First-principles data

Fe4Sn2O9F2 in C2/m
functional: r²SCAN
total magnetic moment per atom: 0.00 Bohr magnetons per atom